Computed values

Crystal; Space group; System; Theory; Remark; Result
cubic Si; Fd-3m, No. 227; Pt_i at the core of the undissociated 60° dislocation, Burgers vector 1/2⟨110⟩, line along ⟨110⟩, glide plane (111), core structure: glide set, with a 5/7 ring and its core atoms paired along the line, one defect per 15.4 Å of line; HSE06 on r2SCAN geometries; not checked against measurements; "thermodynamically stable defect charge state at the core, midgap Fermi level 0.00 e; equilibrium charge state q in the bulk for E_F = E_VBM + E_g/2 0.00 e"
GaAs; F-43m; Be on Ga's site at the Ga core of the Frank partial of vacancy type, Burgers vector 1/3⟨111⟩, line along ⟨110⟩, fault plane (111), lowest core structure found, one defect per 16.0 Å of line; HSE06 on r2SCAN geometries; not checked against measurements; "thermodynamically stable defect charge state at the core, midgap Fermi level -1 e; equilibrium charge state q in the bulk for E_F = E_VBM + E_g/2 -1 e"
cubic Ge; Fd-3m, No. 227; Mn_Ge at the perfect screw dislocation, Burgers vector 1/2⟨110⟩, line along ⟨110⟩, core structure: glide set, reconstructed with a double period, one defect per 16.1 Å of line; HSE06 on r2SCAN geometries; "not checked against measurements; an electronic state is unsure"; "ground-state charge of the core-segregated defect, Fermi level 48% of the gap above the valence band edge -1 e; thermodynamically stable defect charge state in bulk, E_F at 48% of the band gap above the VBM -2 e; (0/-1) transition level above the bulk valence band maximum for the defect at the dislocation core 0.23 eV; charge transition level ε(+1/0) in the bulk, relative to the VBM 0.00 eV; charge transition level ε(0/-1) in the bulk, relative to the VBM 0.16 eV; charge transition level ε(-1/-2) in the bulk, relative to the VBM 0.33 eV"
hexagonal SiC; P6_3mc, No. 186; Ge_Si at the C core of the vacancy-type Frank partial, 4H polytype, b = 1/4[0001], line direction ⟨11-20⟩, fault plane (0001), lowest-energy core found, one defect every 12.3 Å along the line; HSE06 on r2SCAN geometries; not checked against measurements; "thermodynamically stable defect charge state at the core, midgap Fermi level 0.00 e; equilibrium charge state q in the bulk for E_F = E_VBM + E_g/2 0.00 e; (+1/0) transition level above the bulk valence band maximum for the defect at the dislocation core 1.23 eV"